First-principles data

Formula  Symmetry  Case  Functional  Remark  Result
(010) SnGe<sub>4</sub>Se<sub>2</sub>Te<sub>3</sub> surface  Cm  8.2-Å-thick slab  HSE06@PBE  -  ionization potential 4.82 eV
NiSi  -  thin (001)-oriented layer, t ≈ 11 Å, outermost Ni atoms replaced with Pt  PBEsol  -  mean distance to the nearest neighbour 2.279 Å; height between the outermost atoms 10.21 Å; distance from a replaced site to the nearest atom of the rest of the film 2.388 Å
WSeS  C2/m  Br-for-S substitution (site 1 of 2), substituted fraction x = 1/8  LDA  doubtful: it includes the strain energy of another functional's geometry  substitution energy 1.76 eV
Al<sub>2</sub>GaInN<sub>4</sub>  P-42m  Zn-for-Al substitution, substituted fraction x = 1/8  r2SCAN  -  lattice constant a 4.579 Å; lattice constant c 4.558 Å; mean distance from the doped site to its 4 nearest neighbours 2.041 Å; change in volume per atom 0.951 %
(10-10) ZnHgSe<sub>2</sub> surface  P6<sub>3</sub>mc  10.8-Å-thick slab  HSE06  -  electron affinity 4.48 eV
Janus SnSSe  -  P-for-Se substitution, biaxial ε<sub>∥</sub> = +0.75% on (0001), doping level 1/9  PBE+D3(BJ)  doubtful: the moment doesn't fit the electron count, so bands are partly filled on this k-mesh  net spin moment of the cell 0.532 μB; largest spin moment on one atom 0.115 μB
strontiofluorite (SrF<sub>2</sub>)  -  (110) face, 4.1-Å-thick slab  r2SCAN  -  electron affinity 0.75 eV
In2TeS  -  sheet  LAK  doubtful  ionization potential 5.82 eV